First-principles data

crystal  symmetry  case  theory  remark  result
alpha-quartz silicon(IV) oxide  -  Mg_{Si}, charge -1, spin 1/2, about C1 symmetry, nucleus: Si with 4 O at 1.57 to 1.64 Å, 3.99 Å from the atom with the most spin  PBEsol on HSE06 geometries  HSE06, which gave the structure, may spread the hole too far  net spin on the atom (in its Voronoi cell) 0.002 electrons
c-elemental silicon  -  Al_{Si}–Ga_{Si} complex, charge -1, spin 1/2, about C3v symmetry, nucleus: Si with 4 Si at 2.35 to 2.36 Å, 6.09 Å from the atom with the most spin, mean of 3 alike  r2SCAN on HSE06 geometries  -  net spin on the atom (in its Voronoi cell) 0.026 electrons
corundum (aluminum(III) oxide)  -  O_{i}–O_{i} complex, charge +1, spin 1/2, about C1 symmetry, nucleus: Al with 5 O at 1.77 to 2.11 Å, 2.48 Å from the atom with the most spin  HSE  -  net spin on the atom (in its Voronoi cell) -0.002 electrons; net p spin on the atom (in its PAW sphere) -0.001 electrons; net d spin on the atom (in its PAW sphere) -0.001 electrons
hafnium(IV) silicate (HfSiO4)  I4_1/amd, #141  V_{Si}, charge -2, spin 1, about C2 symmetry, nucleus: Hf with 8 O at 1.98 to 2.42 Å, 2.13 Å from the atom with the most spin, mean of 2 alike  r2SCAN on HSE06 geometries  this charge is never the stable one  net spin on the atom (in its Voronoi cell) -0.007 electrons
4H-carborundum  -  Zn_{Si}, 4H polytype, charge 0, spin 1, on the hexagonal site of Si, about Cs symmetry, nucleus: Si with 4 C at 1.85 to 1.89 Å, 1.85 Å from the atom with the most spin, mean of 2 alike  DD-PBE0 on HSE06 geometries  -  net spin on the atom (in its Voronoi cell) 0.006 electrons
β-trisilicon tetranitride  -  Ge_{Si}–V_{Si} complex, charge -1, spin 1/2, about C1 symmetry, nucleus: Si with 4 N at 1.69 to 1.75 Å, 1.69 Å from the atom with the most spin  r2SCAN on HSE06 geometries  -  net spin on the atom (in its Voronoi cell) -0.004 electrons
sinoite (disilicon dinitride oxide)  -  V_{O}–V_{Si} complex, charge -1, spin 1/2, about C1 symmetry, nucleus: Si with 3 N at 1.63 to 1.78 Å and 1 O at 1.67 Å, 4.45 Å from the atom with the most spin  r2SCAN on HSE06 geometries  -  net spin on the atom (in its Voronoi cell) 0.006 electrons
monoclinic hafnium(IV) oxide  P2_1/c, #14  F_{O}–F_{i} complex, charge -1, spin 1/2, on the O site with 3 Hf at a mean 2.08 Å, about C1 symmetry, nucleus: F with 3 Hf at 2.19 to 2.65 Å, 1 F at 2.23 Å and 3 O at 2.35 to 2.47 Å, part of the defect, 2.65 Å from the atom with the most spin  HSE  -  net spin on the atom (in its Voronoi cell) 0.006 electrons; net p spin on the atom (in its PAW sphere) 0.001 electrons